Calculated properties

According to HSE06-D3(BJ)//r²SCAN+rVV10, the etch step (*Si)GeCl3 + HCl(g) → *SiH + GeCl4(g) (HCl breaking the last Ge-Si back bond) on hydrogen-terminated silicon (111) with one Si-H bond per top-layer atom (A_cell = 1.15 nm²) (remark: its k-points omit Γ, so the gap may be too wide) has an E_LUMO of the reacted slab (E_vac = 0, any gas product removed) of -3.42 eV.